Calculated properties

Formula & System & Theory & Remark & Difference in gas-referenced transition-state energy between the covered and clean surfaces (covered − clean) [eV] \\
\hline
reaction chd* → cyclo[CH2CHCHCHCHCH]* + H* on Ru(0001) precovered with 1.3 dmbd per nm² & 1.59 nm² cell, chd: 1,3-cyclohexadiene, dmbd: 2,3-dimethylbutadiene & rev-vdW-DF2 & this method missed its lab check on clean surfaces' barriers; the clean surface's cell may differ in width & 0.33 \\
the reaction MoH2Cp2* + H* → MoHCp2* + H2* on Mo(110) precovered with 11.4 H per nm² & 1.75 nm² cell & rev-vdW-DF2 & this method missed its lab check on clean surfaces' barriers; the barrier may be far too high, as the path may not begin at the reactant's lowest pose; the clean surface was searched harder than the layer; the clean surface's cell may differ in width; the clean surface's value is doubtful & 1.30 \\